Calculated properties

According to GGA-PBEsol, a 2D slab of ZrTe₂ (zirconium ditelluride) has a density of states within about 0.2 eV of the Fermi level of 0.341 states/eV per atom.

At the GW (G0W0@LDA) level, HfGeO4 (P-4m2) shows a computed band gap of 2.1 eV.

At the MACE-MPA-0 (machine-learned potential) level, LuYO₃ (P3m1, trigonal) (+0.8% uniaxial strain along [0001]) shows an energy relative to the unstrained cell of 0.368 meV/atom and a uniaxial stress, positive in tension of 1.115 GPa.

At the GGA-PBE level, ε-InAu₃ shows a density of states within about 0.2 eV of the Fermi level of 0.311 states/eV per atom.

According to PBE+D3(BJ), Mg₄CdSTe₄ (Imm2, orthorhombic) has a computed smallest direct gap of 1.630 eV.

At the GGA-PBEsol level, In2O3 (Pbcn) (remark: doubtful: it includes the strain energy of another functional's geometry) shows an energy relative to the Pnma structure of -169.4 meV/atom.

According to GGA-PBE, Ba₂NF (P3̄m1, trigonal) has a mean electron mass of 0.68 m_e.

At the PET-OMAD-S (machine-learned potential) level, GeSiO4 (Cmmm) (+3% shear strain between [001] and [010]) shows an energy relative to the unstrained cell of 3.819 meV/atom and a shear stress of 4.706 GPa.

At the r²SCAN level, AgTaO₃ (silver tantalate) (R3̄c, rhombohedral) shows a bulk modulus of 194 GPa.

At the GGA-PBE level, LiGa₃ (Pm3̄m, cubic) shows a lowest optical phonon at the zone centre (negative if imaginary) of 90.24 cm⁻¹.

At the vdW-DF2 level, SnZnO₂ (P4mm, tetragonal) (remark: without LO-TO splitting) shows a top optical phonon of 472 cm-1.

According to GGA-PBE, Y2PbZrO6 (R32) has a computed smallest direct gap of 1.927 eV.